compound	symmetry	system	method	spin moment of Ag [μB]
AgCs$_2$F$_4$	#64	r²SCAN-relaxed geometry	r²SCAN with its own U and V	0.57